First-principles data

Ga2Al2PAs3 (space group Fmm2), Si substituting for As (site 1 of 2), 1 in 12 by PBEsol => substitution energy 1.8 eV
Pd₃Au₂Cu₃ (space group Pmmm), Mn_Pd (site 2 of 3), substituted fraction x = 1/12 by r2SCAN+rVV10 => substitution energy -0.4 eV
RhAgF₆ (space group R-3), Sb_Ag, substituted fraction x = 1/4 by PBEsol => substitution energy -3.9 eV
L10 MnAl, Ir_Mn, substituted fraction x = 1/16 by MACE-MPA-0 (machine-learned potential) => substitution energy -1.1 eV
Li₂SO₄ (space group Cmcm), N_O (2-fold site), substituted fraction x = 1/24 by r2SCAN => substitution energy 5.0 eV
ZrSnS₂Se₂ (space group P-1), Bi_Sn, substituted fraction x = 1/4 by r2SCAN+D3(BJ) => substitution energy 0.8 eV
Ti2Ge (space group I4/mcm), In substituting for Ge, 1 in 8 by PBEsol => substitution energy 2.4 eV
tetragonal SrTiO₃, S_O (6-fold site), substituted fraction x = 1/24 by HSE06 => substitution energy 4.4 eV
Zn4Se3Te (space group Pmm2), Br substituting for Te, 1 in 4 by rVV10 => substitution energy -0.1 eV
TaMnCo₂ (space group Fm-3m), vanadium atom occupying a Mn lattice site, substituted fraction x = 1/8 by MACE-MPA-0 (machine-learned potential) => substitution energy 0.4 eV
MnGaGe (space group P4/nmm), Si_Ge, substituted fraction x = 1/8 by HSE06 (remark: doubtful) => substitution energy 0.1 eV
TaIr (space group Pmma), Pt_Ta (site 2 of 2), substituted fraction x = 1/12 by SG4 (remark: doubtful: it includes the strain energy of another functional's geometry) => substitution energy -0.1 eV